First-principles data

Compound & Symmetry & Method & Remark & Energy relative to the composition-weighted average of In3AlP3Sb and In3AlAs3Sb in their Amm2 forms [meV per atom] \\
\hline
orthorhombic In3AlAs2PSb & Amm2 & DFT-HSE06 & doubtful: it includes the strain energy of another functional's geometry & 1.667 \\